Simulation summary

gas-phase reaction TeMe(NHtBu) → TeMe + NHtBu by PBE0-D3(BJ) -> d(Te-N) to the leaving ligand in the reactant 2.027 Å, total bond order to the leaving ligand (Wiberg-Mayer analysis) 0.92, reciprocal of the compliance constant of the bond that breaks 238 N/m, q_Bader(LG), reactant (LG = leaving group) -0.42 e, non-ZPE-corrected dissociation energy to fragments in their unrelaxed geometries 237 kJ/mol
gas-phase reaction TeCl(NHMe) → TeCl + NHMe by PBE0-D3(BJ) -> d(Te-N) to the leaving ligand in the reactant 1.963 Å, total bond order to the leaving ligand (Wiberg-Mayer analysis) 1.03, reciprocal of the compliance constant of the bond that breaks 303 N/m, q_Bader(LG), reactant (LG = leaving group) -0.38 e, non-ZPE-corrected dissociation energy to fragments in their unrelaxed geometries 255 kJ/mol